VSnO₄ in Cmmm, no. 65; revTPSS; net magnetic moment: 0.17 μB per atom
ordered Sn₀.₅Si₀.₅O₂ in Cmmm, no. 65; LAK; formation energy: -2.27 eV per atom
Cu2InAlTe4 in I-4, -1.2% uniaxial strain along [110]; PET-OMAD-S (machine-learned potential); volume: 28.2 Å³ per atom
B3 BeSe; PBEsol; volume: 16.9 Å³ per atom
ordered Cd₀.₂Zn₀.₈S in R3m, no. 160, +2% strain along the [0001] axis, no transverse cell relaxation; PBEsol; mean distance to the nearest neighbour: 2.358 Å; shortest distance from Zn to its first shell of neighbours: 2.336 Å; longest distance from Zn to its first shell of neighbours: 2.355 Å
BaPbHf2O6 in P4/mmm; GW (G₀W₀@PBE); calculated band gap: 4.15 eV
Ta₂Nb₂Si₃Ge in Pm, no. 6, +1.5% biaxial strain parallel to (001), zero out-of-plane strain; PBEsol; mean distance to the nearest neighbour: 2.664 Å; shortest distance from Ta to its first shell of neighbours: 2.651 Å; longest distance from Ta to its first shell of neighbours: 3.277 Å
SiO₂ in P6₄22, no. 181; PBE; calculated band gap: 5.52 eV [experiment: SiO2 (amorphous, fused silica): band gap = 9.0 eV (298 K)]
K2TaNbO6 in P4mm, -2% biaxial strain in the (001) plane; PBE; strain normal to the (001) plane: 4.365 %
PtIn₂ in I4/mcm, no. 140, at the lattice parameters of PtTl₂; r2SCAN; bulk modulus: 55 GPa
Si2GeN4 in P1, +1% uniaxial strain along [010], other dimensions held; r2SCAN; static dielectric constant: 8.2
SnPt₂S₂Te₃Se, 2D sheet, uniaxial ε = -2.4% along the shortest lattice translation; r2SCAN+rVV10 (remark: doubtful); electron affinity: 4.26 eV
Ga₅AlP₅As in Cm, no. 8, under 0.5 GPa; HSE06@PBE; calculated band gap: 1.21 eV
tetragonal perovskite SrRuO₃ in I4/mcm, no. 140, [100] axis strained uniaxially by +1.5%; PBEsol; calculated band gap: 0.00 eV [experiment: unstrained SrRuO3 (Pnma): band gap = 0 eV (a metal, no gap)]
Cs2NaCl3 in P-3m1; LAK; calculated band gap: 5.17 eV
Ba2ZrTiO6 in P4/mmm, -0.8% uniaxial strain along [001]; PBE; energy relative to the unstrained cell: 0.725 meV/atom; uniaxial stress, positive in tension: -1.985 GPa
In₄Te₂SeS in P3m1, no. 156; SevenNet-l3i5+D3(BJ) (machine-learned potential); elastic constant C44: 7.26 GPa; Poisson's ratio (Hill average): 0.340
VReS2Te2 in P-6m2, on the lattice of MoReS2Te2; r2SCAN; density of states within about 0.2 eV of the Fermi level: 0.686 states/eV per atom
FeNiB₂ in Amm2, no. 38, +1% biaxial strain parallel to (001), zero out-of-plane strain; LDA; calculated band gap: 0.00 eV
Zr₃NbMo₂N₆ in Cm, no. 8, (010) plane strained biaxially by +1%; PBEsol; density of states within about 0.4 eV of the Fermi level: 0.344 states/eV per atom; energy relative to the unstrained cell: 3.973 meV/atom; mean in-plane stress, positive in tension: 5.680 GPa
Pb7SnS4Se4 in Cmmm; PBE (remark: without LO-TO splitting); highest zone-center phonon frequency: 205 cm⁻¹
SbI₃, 2D sheet, in-plane strain: -0.8%, biaxial; HSE06@PBE; electron affinity: 3.68 eV
In₃AlP₂As₂ in Pm, no. 6; PBEsol; density: 4.771 g/cm³; mean distance to the nearest neighbour: 2.502 Å; lattice constant a: 7.186 Å; lattice constant b: 4.154 Å; lattice constant c: 7.209 Å; β of the conventional cell: 109.4 °
MgAl₂N₂F₂ in F4̄3m, no. 216; PBE; formation energy: -1.70 eV per atom